Computed values

C5Si4W in R3m, No. 160, Nb_W, 1 of 4 replaced by optB88-vdW (remark: doubtful: it includes the strain energy of another functional's geometry) → substitution energy E_sub -0.83 eV
La3O6Sc in R-3, No. 148, V_O^× (next to 1 Sc), 40-atom supercell, referenced to the pure elements by HSE06 (remark: doubtful: it includes the strain energy of another functional's geometry) → E_form 6.70 eV
pyrite-type palladium diselenide, Y_Pd, 1 of 8 replaced by LDA (remark: doubtful: it includes the strain energy of another functional's geometry) → substitution energy E_sub -2.15 eV
F3GaRb in P-1, No. 2 by HSEsol (remark: doubtful) → mh* (harmonic average over directions) 4.755 mₑ